amorphous SiO2 with 4.1 F per nm², etch step (*O)SiF3 + H(g) → *OH + SiF3(g) (H• breaking the last Si-O back bond, from the O side; once the site has reacted with 2 HF), at a site where one Si atom starts bonded to F at 1.56, F at 1.57, F at 1.57, O at 1.60 Å, 1.45 nm² cell | r2SCAN+rVV10 (remark: not checked against measurements; one patch of a glass that a learned potential made; one site of one small amorphous model; the surface is metastable, as it has a lower form) | E$_{ads}$ of the reactant prior to reaction (more negative = stronger binding) -0.09 eV | reaction energy at infinite separation of both reactants and products 0.98 eV